DFT results

We ran r²SCAN+rVV10 on the reaction CoCp(CO)2 → C7H4CoO2* + H* (by C-H scission; CoCp(CO)2 = dicarbonyl(cyclopentadienyl)cobalt) on clean Cu(111) surface (0.88 nm² of surface per supercell) (remark: this method missed its lab check on barriers) and found that its apparent activation energy relative to the separated reactants is -0.09 eV.
We ran rev-vdW-DF2//r²SCAN+rVV10 on the reaction N-H* + Hf(NMe2)4 → N-Hf(NMe2)3* + HNMe2 (Hf(NMe2)4 = tetrakis(dimethylamido)hafnium) at a full inhibitor layer of pinacolborane (bound by HBpin + H* → BC6H12O2* + H2; 1.7 per nm²), less one molecule per cell, on amorphous Si3N4 with 4.3 NH2 and 4.3 NH per nm² (1.16 nm² cell) (remark: not checked against measurements; its edge-sharing tetrahedra may be unusually reactive; one patch of a glass that a learned potential made; the slab has a lower form) and found that its apparent activation energy relative to the separated reactants is -0.79 eV, its transition-state destabilization by the inhibitor (positive if raised), inhibited minus uninhibited surface at their respective best sites is -0.15 eV, its reaction energy to the adsorbed products, relative to the separated reactants is -0.93 eV and its E(separated products) − E(separated reactants) is -0.48 eV.
We ran rev-vdW-DF2//r²SCAN+rVV10 on the reaction O-H* + HfCp(OMe)3 → O-Hf(OMe)3* + CpH (HfCp(OMe)3 = (cyclopentadienyl)trimethoxohafnium) at a full inhibitor layer of (dimethylamino)trimethylsilane (bound by SiMe3(NMe2) + H* → SiC3H9* + C2H7N; 2.5 per nm²), less one molecule per cell, on amorphous HfO2 with 6.7 OH per nm² (1.19 nm² cell) (remark: not checked against measurements; one patch of a glass that a learned potential made) and found that its apparent activation energy relative to the separated reactants is -0.22 eV, its barrier height measured from the adsorbed state is 0.97 eV, its transition-state destabilization by the inhibitor (positive if raised), inhibited minus uninhibited surface at their respective best sites is 1.06 eV, its reaction energy to the adsorbed products, relative to the separated reactants is -1.77 eV and its E(separated products) − E(separated reactants) is -1.34 eV.
We ran rev-vdW-DF2//r²SCAN+rVV10 on the reaction Ru(tmm)(CO)3 → Ru(tmm)(CO)3* (between the inhibitors; Ru(tmm)(CO)3 = tricarbonyl(trimethylenemethane)ruthenium) at a full inhibitor layer of butyl(dimethylamino)dimethylsilane (bound by SiMe2(nBu)(NMe2) → SiC8H20N* + ½ H2; 1.9 per nm²) on bare Ru(0001) (1.57 nm² cell) (remark: not checked against measurements; the inhibitors move aside, over an unknown barrier; the top may be a constrained point on the way into the layer) and found that its apparent activation energy relative to the separated reactants is 0.08 eV and its barrier height measured from the adsorbed state is 0.28 eV.
When the reaction [C6H6N]* + HfCp2Cl2 → Cl* + [C6H6N]Hf(C5H5)2Cl* (HfCp2Cl2 = dichlorobis(cyclopentadienyl)hafnium) at a full inhibitor layer of aniline (bound by aniline → C6H6N* + ½ H2; 2.7 per nm²), less one molecule per cell, on clean W(110) surface (1.48 nm² of surface per supercell) is calculated with r²SCAN+rVV10 (remark: not checked against measurements; from a constrained structure, not a true saddle), the apparent activation energy relative to the separated reactants is 0.18 eV and the barrier height measured from the adsorbed state is 1.70 eV.
When the reaction F* + Hf(NEtMe)4 → NEtMe* + HfF(NEtMe)3 (Hf(NEtMe)4 = tetrakis(ethylmethylamido)hafnium) on amorphous Al2O3 with a surface F density of 7.2 nm⁻² (2.22 nm² of surface per supercell) is calculated with optB88-vdW//r²SCAN+rVV10 (remark: r2SCAN+rVV10 missed its lab check on barriers; a lower path may exist; one patch of a glass that a learned potential made; the saddle may be that of another motion; the slab has a lower form), the apparent activation energy relative to the separated reactants is -0.50 eV.
We ran r²SCAN+rVV10 on the reaction [C4H9S]* + MoCl5 → Cl* + [C4H9S]MoCl4 at a full inhibitor layer of butanethiol (bound by BuSH + OH* → C4H9S* + H2O; 5.8 per nm²) on hydroxylated (0001) surface of hexagonal La2O3 with 10.0 OH groups per nm² (1.20 nm² of surface per supercell) (remark: not checked against measurements; a higher saddle may lie on the way; an unconfirmed saddle; the slab has a lower form; the surface has many forms, and lower ones may exist) and found that its apparent activation energy relative to the separated reactants is 2.25 eV and its barrier height measured from the adsorbed state is 2.78 eV.
We ran optB88-vdW//r²SCAN+rVV10 on the reaction O-H* + MoO2Cl2 → O-MoO2Cl* + HCl at a full inhibitor layer of trimethoxy(propyl)silane (bound by Si(nPr)(OMe)3 + H* → SiC5H13O2* + CH4O; 2.0 per nm²), less one molecule per cell, on native oxide of tungsten, modeled as amorphous WO3 with 4.1 OH per nm² (1.46 nm² of surface per supercell) (remark: not checked against measurements; from a constrained structure, not a true saddle; one patch of a glass that a learned potential made) and found that its apparent activation energy relative to the separated reactants is -0.49 eV, its barrier height measured from the adsorbed state is 0.43 eV and its transition-state destabilization by the inhibitor (positive if raised), inhibited minus uninhibited surface at their respective best sites is -0.22 eV.
We ran rev-vdW-DF2//r²SCAN+rVV10 on the reaction [C6H6N]* + AlHMe2 → Me* + [C6H6N]AlHMe* (AlHMe2 = hydridodimethylaluminium) at a full inhibitor layer of aniline (bound by aniline → C6H6N* + ½ H2; 4.5 per nm²), less one molecule per cell, on bare (100) face of TiN (1.78 nm² of surface per supercell) (remark: not checked against measurements; a lower path may exist; its electronic state is in doubt; the top may be a constrained point on the way into the layer; the top of the way in, as none of the reaction's own was located) and found that its apparent activation energy relative to the separated reactants is -0.19 eV.
When the reaction Ru(tmm)(CO)3 → Ru(tmm)(CO)2* + CO (Ru(tmm)(CO)3 = tricarbonyl(trimethylenemethane)ruthenium) at a full inhibitor layer of ethanol (bound by EtOH + OH* → C2H5O* + H2O; 5.7 per nm²) on wurtzite CoO(0001) with 5.7 bridging OH per nm² (a model of cobalt's native oxide) (1.40 nm² cell) is calculated with HSE06-D3(BJ)//r²SCAN+rVV10 (remark: not checked against measurements; from a constrained structure, not a true saddle; the inhibitors move aside, over an unknown barrier), the apparent activation energy relative to the separated reactants is 5.12 eV, the barrier height measured from the adsorbed state is 5.48 eV and the transition-state destabilization by the inhibitor (positive if raised), inhibited minus uninhibited surface at their respective best sites is 3.93 eV.
We ran rev-vdW-DF2//r²SCAN+rVV10 on the reaction O-[C3H9Si]* + Si(NCO)4 → O-Si(NCO)3* + [C3H9Si]NCO at a full inhibitor layer of (dimethylamino)trimethylsilane (bound by SiMe3(NMe2) + H* → SiC3H9* + C2H7N; 2.8 per nm²) on a-SiO2 with a surface OH coverage of 4.1 per nm² (1.45 nm² of surface per supercell) (remark: not checked against measurements; an unconfirmed saddle; one patch of a glass that a learned potential made; the slab has a lower form) and found that its apparent activation energy relative to the separated reactants is 1.88 eV and its barrier height measured from the adsorbed state is 2.48 eV.
When the reaction CoCp(CO)2 → Co(C5H5)(CO)* + CO* (CoCp(CO)2 = dicarbonyl(cyclopentadienyl)cobalt) on bare Mo(110) (1.12 nm² cell) is calculated with optB88-vdW//r²SCAN+rVV10 (remark: r2SCAN+rVV10 missed its lab check on barriers), the apparent activation energy relative to the separated reactants is -3.73 eV.